crystal & symmetry & case & functional & computed band gap [eV] & measured \\
\hline
Ge₂SeTe & I4̄2d, No. 122 & - & hybrid DFT (HSE06) & 0.0 & - \\
BiPTe₂IBr & Pm, No. 6 & - & GW (G₀W₀@r2SCAN) & 0.9 & - \\
indium oxide (In₂O₃) & Pbcn, No. 60 & -0.75% [010] uniaxial strain & sX-LDA & 2.3 & unstrained In2O3 (bixbyite, Ia-3): band gap 2.93 eV \\
ilmenite-type CuVO₃ & R3̄, No. 148 & - & hybrid DFT (HSE06) & 1.7 & - \\
RbMg₄P₂Bi & P4/mmm, No. 123 & - & DFT (r2SCAN) & 1.0 & - \\
InTaF₆ & R3̄m, No. 166 & - & TASK & 4.9 & - \\
CsBr & P63/mmc & - & DFT (r2SCAN) & 4.6 & CsBr (CsCl type, Pm-3m): band gap 7.3 eV (mostly low-temperature values) \\
Ga2AlInAs3Sb & Cm & +1% biaxial strain in the (100) plane & evGW0@r2SCAN & 0.9 & - \\
In₂Ni₂BiSb & P4̄m2, No. 115 & - & hybrid DFT (HSE06) & 0.0 & - \\
Ti₆RhNi & Pm3̄, No. 200 & - & hybrid DFT (HSE06) & 0.0 & - \\
MoN₂F₄ & P1̄, No. 2 & -0.8% [100] uniaxial strain & HISS & 3.3 & - \\
CsO₄Br & I4₁/amd, No. 141 & - & hybrid DFT (HSE06) & 5.8 & - \\
CsClF₆ & R3̄, No. 148 & (0001) biaxial strain, ε = -1.6% & r2SCAN+D3(BJ)-ATM & 3.7 & - \\
CdZn2SSe2 & Cm & +1% uniaxial strain along [100] & DFT (r2SCAN) & 1.5 & - \\
Sr₃AlO & Pm3̄m, No. 221 & - & PBEsol+D3(BJ) & 0.0 & - \\
Pd₂AuSn₂ & C2/m, No. 12 & - & DFT (PBEsol) & 0.0 & - \\